Relaxed structures from a DFT study of Ni on In's site at the In core of the 30° Shockley partial in InP (F-43m)

They can include metastable forms and reference structures, such as a clean host or a free molecule. Learned potentials proposed many of the starting structures, and made any amorphous part.

The defect in the dipole's cell (In287NiP288, charge -1), relaxed in r2SCAN:
576
Lattice="22.3452 -20.4671 0.9988 21.172 20.4671 -0.9253 0 0 16.707" pbc="T T T"
P 13.005 9.789 -0.405
P 27.516 9.772 -0.256
In 15.433 10.639 -0.277
In 29.913 10.638 -0.346
P 15.461 13.197 -0.259
In 17.975 3.839 -0.15
P 17.897 6.39 -0.224
P 25.149 6.372 -0.187
In 20.318 7.23 -0.187
In 27.56 7.213 -0.245
P 20.284 9.785 -0.208
In 22.699 10.629 -0.203
P 22.696 13.186 -0.169
In 25.103 14.034 -0.203
In 17.881 14.053 -0.181
P 22.822 2.968 -0.098
In 25.234 3.815 -0.118
P 17.951 16.608 -0.093
P 25.126 16.59 -0.123
In 20.373 17.47 -0.069
In 15.864 0.443 0.037
In 22.959 0.414 0.036
P 13.525 -0.479 0.139
P 27.958 -0.41 0.084
In 30.437 0.45 0.098
In 20.711 -2.982 0.175
In 13.55 -3.035 0.291
In 28.031 -2.966 0.263
P 30.529 -7.228 0.397
P 32.969 -3.732 0.394
In 11.178 -6.569 0.48
In 32.943 -6.298 0.49
P 11.227 -4.051 0.49
P 8.738 -7.285 0.614
In 6.343 -3.01 0.733
In 35.401 -2.816 0.81
P 6.387 -0.445 0.868
In 4.049 0.467 0.986
P 42.943 -0.44 1.086
In 40.539 0.416 1.143
P 35.303 -0.285 1.188
P 4.404 3.001 1.238
In 6.855 3.832 1.301
P 6.921 6.388 1.419
In 35.883 3.905 1.516
P 9.973 -0.637 1.627
P 35.976 6.459 1.558
In 9.359 7.207 1.617
P 11.894 2.921 1.717
In 31.157 7.285 1.696
P 31.132 9.834 1.726
In 11.796 10.678 1.664
P 33.597 2.897 1.827
In 14.306 3.827 1.847
P 14.246 6.383 1.766
P 28.77 6.386 1.836
P 16.653 9.79 1.823
In 26.316 10.623 1.839
In 28.841 3.821 1.908
P 21.529 6.378 1.909
In 16.672 7.233 1.855
In 23.943 7.221 1.901
P 23.906 9.779 1.883
In 19.073 10.638 1.879
P 19.087 13.196 1.91
P 26.305 13.181 1.871
In 21.502 14.047 1.929
P 19.19 2.977 1.96
P 26.436 2.968 1.973
In 21.606 3.822 1.978
P 21.559 16.604 2.016
In 23.97 17.467 1.992
P 24.193 -0.439 2.12
In 12.244 0.41 2.142
In 19.358 0.428 2.14
In 26.601 0.412 2.085
Ni 33.535 0.728 2.124
In 21.932 -16.62 2.236
P 16.954 -0.425 2.187
P 19.534 -17.487 2.278
P 22.007 -14.06 2.328
In 24.42 -13.208 2.336
In 22.002 -6.388 2.34
P 21.938 -3.833 2.267
In 17.107 -2.979 2.3
In 24.356 -2.99 2.278
P 31.673 -0.322 2.286
In 17.204 -13.187 2.391
P 17.208 -10.63 2.423
P 24.45 -10.648 2.37
In 19.614 -9.788 2.372
In 26.87 -9.797 2.417
P 19.59 -7.231 2.357
P 26.87 -7.238 2.39
In 14.755 -6.403 2.445
P 14.712 -3.845 2.406
P 29.276 -3.809 2.374
In 31.708 -2.872 2.446
In 29.295 -6.367 2.464
In 9.962 -3.104 2.474
P 31.728 -10.687 2.563
In 12.377 -9.819 2.561
P 12.358 -7.266 2.605
P 34.159 -7.22 2.599
In 7.534 -6.441 2.713
In 36.585 -6.37 2.806
P 7.559 -3.887 2.771
In 7.819 0.428 2.799
P 36.636 -3.814 2.871
In 39.073 -2.983 2.991
P 2.959 -0.439 3.094
In 0.564 0.433 3.148
P 39.25 -0.426 3.174
In 36.818 0.422 3.157
P 8.135 2.928 3.373
P 37.114 2.976 3.539
In 10.593 3.726 3.744
In 32.374 4.009 3.741
P 10.586 6.309 3.729
In 34.772 7.28 3.656
P 32.342 6.538 3.796
In 13.004 7.216 3.836
P 13.006 9.788 3.773
In 29.931 10.65 3.831
In 27.565 7.234 3.923
P 27.526 9.792 3.92
In 15.428 10.652 3.898
P 15.446 13.215 3.91
P 15.531 2.971 3.974
P 30.029 2.975 3.988
In 17.96 3.819 4.034
P 17.891 6.376 3.955
P 25.157 6.377 3.988
In 20.313 7.224 3.993
P 20.288 9.783 3.969
In 22.703 10.633 3.976
P 22.714 13.193 4.007
In 25.124 14.049 3.974
In 17.87 14.058 3.995
In 30.075 0.383 4.143
P 22.821 2.971 4.076
In 25.227 3.818 4.052
P 17.928 16.616 4.083
P 25.188 16.612 4.052
In 20.348 17.471 4.108
P 27.702 -0.466 4.227
P 20.593 -0.435 4.215
In 15.667 0.426 4.239
In 22.993 0.419 4.201
P 23.126 -17.476 4.325
In 25.544 -16.615 4.333
In 18.321 -16.627 4.371
P 25.626 -14.057 4.43
In 20.795 -13.208 4.422
P 23.21 -7.243 4.437
In 18.382 -6.392 4.448
P 18.324 -3.837 4.381
P 25.568 -3.85 4.387
In 20.728 -2.987 4.35
In 27.993 -3.005 4.427
P 13.225 -0.434 4.368
P 18.392 -14.062 4.464
In 28.05 -13.21 4.499
P 20.815 -10.647 4.459
P 28.09 -10.649 4.517
In 16.003 -9.796 4.521
In 23.228 -9.8 4.455
P 15.979 -7.242 4.516
In 25.631 -6.403 4.465
In 13.478 -2.986 4.474
P 13.603 -10.642 4.62
In 30.517 -9.797 4.631
P 30.531 -7.228 4.573
P 32.992 -3.769 4.566
In 11.115 -6.361 4.668
In 32.954 -6.333 4.67
P 11.059 -3.767 4.685
P 8.734 -7.26 4.794
In 33.438 0.683 4.755
In 6.431 -3.002 4.902
In 35.432 -2.953 4.968
P 6.731 -0.441 4.993
In 4.282 0.425 5.128
P 35.682 -0.418 5.3
P 42.825 -0.434 5.262
In 40.413 0.429 5.305
P 4.443 2.98 5.404
In 6.881 3.815 5.459
In 35.92 3.878 5.62
P 6.932 6.377 5.582
P 35.966 6.435 5.726
P 33.534 3.061 5.785
In 9.364 7.206 5.786
In 11.798 10.671 5.845
P 11.845 2.887 5.926
P 14.233 6.361 5.948
In 31.144 7.292 5.909
P 31.129 9.84 5.918
In 14.279 3.797 6.037
In 28.815 3.836 6.043
P 28.756 6.397 6.014
In 16.661 7.222 6.029
P 16.648 9.783 5.992
In 26.315 10.617 6.019
P 19.198 2.976 6.136
P 21.533 6.376 6.086
In 23.947 7.218 6.076
P 23.905 9.775 6.061
In 19.071 10.634 6.052
P 19.088 13.193 6.076
P 26.299 13.173 6.056
In 21.504 14.048 6.098
In 23.975 17.477 6.148
P 31.486 -0.367 6.185
P 26.418 2.969 6.152
In 21.612 3.82 6.158
P 21.564 16.607 6.176
P 16.976 -0.435 6.286
P 24.149 -0.447 6.324
In 19.374 0.425 6.278
In 26.541 0.415 6.309
In 21.911 -16.621 6.417
P 19.504 -17.484 6.456
P 21.997 -14.061 6.505
In 24.409 -13.202 6.515
P 24.446 -10.644 6.547
P 19.582 -7.239 6.542
In 21.995 -6.396 6.522
P 14.712 -3.855 6.534
P 21.928 -3.84 6.454
P 29.265 -3.816 6.541
In 17.106 -2.988 6.456
In 24.344 -2.997 6.461
In 17.195 -13.199 6.561
P 17.2 -10.64 6.605
In 19.608 -9.797 6.552
In 26.868 -9.798 6.597
P 26.868 -7.238 6.565
In 14.759 -6.412 6.603
In 29.295 -6.376 6.641
In 31.689 -2.89 6.566
In 12.107 0.403 6.565
P 31.729 -10.688 6.737
In 12.375 -9.824 6.702
P 12.36 -7.273 6.697
P 34.162 -7.228 6.786
In 7.529 -6.456 6.904
In 9.927 -3.103 6.915
In 36.587 -6.376 6.996
P 7.528 -3.907 6.994
P 36.627 -3.815 7.088
In 39.065 -2.977 7.177
P 2.98 -0.426 7.175
In 0.574 0.434 7.247
In 7.678 0.444 7.226
P 39.203 -0.418 7.394
In 36.778 0.469 7.477
P 8.09 2.963 7.576
P 9.932 -0.629 7.74
P 37.06 3.013 7.723
In 34.759 7.269 7.83
In 10.561 3.745 7.941
In 32.374 3.847 7.916
P 10.576 6.322 7.908
P 32.36 6.417 7.954
In 12.999 7.217 8.014
P 13.008 9.787 7.953
In 29.913 10.637 8.019
P 15.563 2.976 8.148
P 29.995 2.995 8.142
P 17.9 6.389 8.13
In 27.556 7.215 8.114
P 20.285 9.785 8.145
P 27.515 9.774 8.104
In 15.433 10.643 8.072
P 15.459 13.205 8.086
In 30.206 0.451 8.228
In 17.979 3.837 8.208
In 25.229 3.814 8.242
P 25.148 6.371 8.172
In 20.321 7.228 8.169
In 22.701 10.628 8.153
P 22.696 13.186 8.184
In 25.104 14.033 8.153
In 17.882 14.054 8.166
P 17.95 16.612 8.248
P 25.126 16.59 8.231
P 22.819 2.966 8.262
In 20.373 17.475 8.279
P 20.543 -0.433 8.407
P 27.803 -0.435 8.371
In 15.868 0.442 8.395
In 22.95 0.412 8.402
P 23.131 -17.479 8.487
In 25.552 -16.618 8.491
In 20.707 -2.986 8.529
P 13.527 -0.479 8.496
In 18.298 -16.627 8.552
P 18.382 -14.064 8.64
P 25.629 -14.061 8.595
In 20.789 -13.212 8.6
P 20.816 -10.651 8.636
In 23.229 -9.801 8.634
P 23.216 -7.243 8.613
In 18.364 -6.392 8.627
In 25.636 -6.396 8.641
P 18.298 -3.833 8.561
P 25.581 -3.84 8.561
In 13.551 -3.035 8.647
In 28.004 -2.981 8.599
In 28.057 -13.224 8.665
P 28.091 -10.66 8.691
In 15.983 -9.801 8.699
P 15.955 -7.241 8.697
P 30.529 -7.232 8.75
P 32.966 -3.741 8.727
P 13.573 -10.636 8.795
In 30.518 -9.803 8.806
In 11.178 -6.57 8.838
In 32.948 -6.317 8.84
P 11.228 -4.052 8.847
P 8.739 -7.286 8.975
In 6.343 -3.011 9.088
In 35.405 -2.92 9.18
P 6.383 -0.445 9.219
In 4.044 0.466 9.333
P 42.913 -0.431 9.419
In 40.503 0.426 9.457
P 35.595 -0.386 9.582
P 4.403 3 9.591
In 6.854 3.831 9.654
P 6.92 6.387 9.773
In 35.914 3.878 9.854
P 35.966 6.433 9.904
P 9.972 -0.638 9.983
P 33.511 3.117 10.042
In 9.359 7.206 9.971
In 11.795 10.677 10.02
P 11.895 2.921 10.072
P 14.247 6.382 10.121
In 31.164 7.256 10.056
P 31.138 9.81 10.083
In 14.306 3.826 10.202
P 28.772 6.376 10.194
In 16.672 7.234 10.206
P 16.652 9.791 10.172
P 23.907 9.776 10.241
In 19.073 10.64 10.23
In 26.317 10.62 10.201
P 26.305 13.179 10.228
P 19.196 2.976 10.319
P 26.443 2.963 10.334
In 21.614 3.82 10.343
In 28.846 3.814 10.269
P 21.532 6.376 10.267
In 23.948 7.217 10.263
P 19.085 13.198 10.26
In 21.5 14.049 10.279
In 23.967 17.47 10.343
P 31.256 -0.455 10.375
P 21.556 16.608 10.365
P 16.96 -0.426 10.546
P 24.197 -0.441 10.486
In 12.243 0.409 10.497
In 19.367 0.427 10.506
In 26.605 0.409 10.462
P 19.507 -17.483 10.622
In 21.916 -16.625 10.584
P 21.935 -3.836 10.622
In 24.352 -2.994 10.634
P 21.998 -14.065 10.679
In 17.195 -13.199 10.742
In 24.413 -13.215 10.689
P 24.443 -10.655 10.723
In 19.608 -9.796 10.726
P 26.857 -7.251 10.742
P 19.585 -7.238 10.71
In 21.998 -6.392 10.694
P 29.235 -3.842 10.72
In 17.108 -2.981 10.655
In 33.508 0.652 10.704
P 17.201 -10.641 10.775
In 26.864 -9.809 10.771
In 14.754 -6.408 10.8
In 29.28 -6.397 10.819
P 14.713 -3.849 10.761
In 9.96 -3.104 10.828
In 31.658 -2.952 10.762
P 31.727 -10.687 10.917
In 12.378 -9.83 10.918
P 12.359 -7.275 10.961
P 34.16 -7.218 10.957
In 7.534 -6.444 11.073
P 7.558 -3.889 11.127
In 36.595 -6.392 11.169
P 36.65 -3.836 11.249
In 7.815 0.428 11.151
In 39.093 -3.005 11.35
P 2.949 -0.436 11.439
In 0.55 0.434 11.486
P 39.361 -0.457 11.555
In 36.97 0.376 11.656
P 8.133 2.927 11.726
P 37.091 2.959 11.906
In 34.782 7.257 12.02
In 10.591 3.725 12.097
P 10.584 6.308 12.082
P 13.005 9.788 12.129
In 32.4 3.968 12.187
P 32.355 6.5 12.159
In 13.001 7.216 12.19
In 29.939 10.63 12.191
P 15.531 2.97 12.327
P 30.053 2.958 12.347
P 17.89 6.377 12.308
P 25.168 6.37 12.348
In 20.311 7.226 12.346
In 27.579 7.219 12.293
P 20.285 9.784 12.321
P 27.531 9.78 12.278
In 15.43 10.643 12.251
In 22.7 10.635 12.328
P 15.45 13.202 12.272
In 25.12 14.051 12.327
P 22.841 2.969 12.439
In 17.96 3.82 12.387
In 25.253 3.81 12.426
P 22.71 13.195 12.358
In 17.873 14.048 12.353
P 17.934 16.604 12.447
P 25.184 16.615 12.404
In 30.155 0.381 12.537
In 20.352 17.468 12.465
P 27.76 -0.455 12.594
P 20.617 -0.431 12.58
In 15.666 0.425 12.593
In 23.026 0.418 12.582
P 23.117 -17.475 12.672
In 18.307 -16.633 12.731
In 25.538 -16.616 12.683
P 18.327 -3.837 12.736
P 25.572 -3.846 12.741
In 20.732 -2.985 12.707
P 13.224 -0.437 12.722
P 18.386 -14.067 12.818
P 25.624 -14.058 12.781
In 20.791 -13.212 12.776
P 20.812 -10.649 12.812
In 23.226 -9.801 12.809
P 23.21 -7.243 12.79
In 18.383 -6.393 12.803
In 25.631 -6.401 12.82
In 13.477 -2.989 12.827
In 27.998 -2.999 12.791
In 28.049 -13.21 12.852
P 28.09 -10.649 12.871
In 16.003 -9.802 12.877
P 15.979 -7.248 12.87
P 30.534 -7.224 12.927
P 32.988 -3.729 12.908
P 13.605 -10.662 12.974
In 30.519 -9.795 12.986
In 11.114 -6.365 13.021
In 32.955 -6.308 13.019
P 11.058 -3.771 13.038
P 8.737 -7.276 13.149
In 6.428 -3 13.255
P 6.724 -0.439 13.344
In 35.461 -2.966 13.359
In 4.274 0.427 13.477
In 33.623 0.635 13.511
P 42.862 -0.44 13.626
In 40.464 0.429 13.705
P 35.878 -0.477 13.806
P 4.439 2.981 13.754
In 6.878 3.815 13.81
P 6.931 6.377 13.935
In 35.964 3.872 14.038
P 35.982 6.432 14.095
In 9.362 7.207 14.139
P 33.578 3.087 14.25
In 11.793 10.682 14.196
P 11.842 2.886 14.278
P 14.232 6.36 14.301
In 31.171 7.252 14.29
P 16.647 9.781 14.348
P 31.139 9.808 14.275
In 14.276 3.796 14.389
In 28.876 3.804 14.444
P 21.532 6.378 14.438
P 28.778 6.37 14.378
In 16.659 7.221 14.382
In 23.947 7.219 14.428
P 23.904 9.776 14.412
In 19.069 10.632 14.407
In 26.314 10.617 14.37
P 19.088 13.19 14.436
P 26.298 13.173 14.406
P 19.199 2.978 14.487
P 26.464 2.962 14.523
In 21.614 3.822 14.509
In 21.502 14.047 14.453
P 21.565 16.605 14.533
In 23.974 17.477 14.503
P 16.977 -0.435 14.638
P 31.515 -0.375 14.617
In 19.375 0.427 14.629
P 24.226 -0.432 14.698
In 26.649 0.41 14.716
P 19.503 -17.479 14.813
In 21.91 -16.619 14.769
P 21.942 -3.831 14.809
In 17.107 -2.988 14.81
In 24.36 -2.987 14.82
P 21.998 -14.059 14.858
In 17.205 -13.194 14.924
In 24.411 -13.2 14.867
P 24.447 -10.642 14.899
In 19.614 -9.791 14.908
P 19.589 -7.233 14.896
P 26.87 -7.235 14.919
In 22.002 -6.388 14.877
P 14.713 -3.857 14.886
P 29.27 -3.813 14.898
In 12.104 0.402 14.916
P 17.207 -10.635 14.961
In 26.87 -9.795 14.951
P 12.361 -7.279 15.048
In 14.759 -6.414 14.956
In 29.296 -6.372 14.996
In 31.701 -2.907 14.955
P 31.728 -10.687 15.092
In 12.377 -9.83 15.053
P 34.156 -7.215 15.138
In 7.527 -6.457 15.252
P 7.526 -3.907 15.344
In 9.925 -3.103 15.266
In 36.589 -6.389 15.361
P 36.635 -3.842 15.47
In 39.067 -2.985 15.54
P 2.992 -0.427 15.534
In 0.59 0.434 15.616
In 7.675 0.445 15.578
P 39.278 -0.435 15.79
P 8.088 2.964 15.928
In 36.858 0.428 16.011
P 9.929 -0.628 16.091
P 37.098 3.002 16.128
In 34.767 7.281 16.195
In 10.559 3.745 16.294
P 10.575 6.322 16.261
P 32.386 6.392 16.348
In 32.479 3.808 16.449
In 12.997 7.219 16.366
P 15.56 2.977 16.499
P 30.069 2.98 16.546
P 23.134 -17.476 16.84
In 25.554 -16.616 16.843
P 20.549 -0.429 16.753
In 18.314 -16.621 16.925
P 25.63 -14.059 16.947
P 18.302 -3.829 16.914
P 25.603 -3.824 16.918
P 18.397 -14.056 17.001
In 20.799 -13.203 16.957
In 28.058 -13.222 17.019
P 28.092 -10.657 17.045
P 20.825 -10.642 16.99
In 23.237 -9.791 16.988
P 23.228 -7.232 16.968
In 18.367 -6.387 16.98
In 25.649 -6.382 16.998
P 13.578 -10.626 17.149
In 15.988 -9.795 17.054
P 15.959 -7.235 17.051
In 30.517 -9.797 17.161
